Simulation summary

Compound; Symmetry; Functional; Result
La2CuAu2; No. 12; r2SCAN; DOS at E_F 0.76 per eV per atom
Ba2Pt4Ga3Bi; No. 115; r2SCAN; V/N 22 Å3/atom
Sc4CCl5; No. 12; r2SCAN; "ε′(633 nm) 5.7; imaginary relative permittivity (2nk) at 633 nm 7.1"
Dy3Ni6Ga2; No. 229; r2SCAN; "EFG V_zz (Ni) -2.99 ×10²¹ V/m²; EFG asymmetry parameter η at the Ni site 0.04; absolute value of eQV_zz/h at the nickel nucleus 11.7 MHz; frequency of the uppermost Ni NQR line 5.86 MHz; EFG V_zz (Ga) 4.68 ×10²¹ V/m²; EFG asymmetry parameter η at the Ga site 0.00"